When the gas-phase reaction LaCl3(NCMe) → LaCl3 + MeCN (NCMe: acetonitrile) is calculated with ωB97M-V//PBE0-D3(BJ) (remark: not checked against measurements), the bond strength as the dissociation enthalpy at T = 298 K is 105.3 kJ mol⁻¹, the Gibbs free energy change of the reaction at 298 K and 1 bar is 69 kJ mol⁻¹, the Gibbs free energy change of the reaction at 500 K and 1 bar is 40 kJ mol⁻¹ and the Gibbs free energy change of the reaction at 700 K and 1 bar is 12 kJ mol⁻¹.
We ran PBE0-D3(BJ) on the gas-phase reaction AsEtCl2 → AsCl2 + Et and found that its bond strength as the dissociation enthalpy at T = 298 K is 247.1 kJ mol⁻¹ and its ΔS of reaction at T = 298 K and p = 1 bar is 191 J/(mol K).
When the gas-phase reaction PH2(NiPr2) → PH2 + NiPr2 is calculated with ωB97M(2)//PBE0-D3(BJ) (remark: not checked against measurements), the bond strength as the dissociation enthalpy at T = 298 K is 274.3 kJ mol⁻¹.
When the gas-phase reaction Os(CO)3 → Os(CO)2 + CO is calculated with r2SCAN-D4//PBE0-D3(BJ) (remark: this method missed its lab check; spin-orbit coupling is treated only roughly; a ground state's spin is unsure), the bond strength as the dissociation enthalpy at T = 298 K is 254.9 kJ mol⁻¹.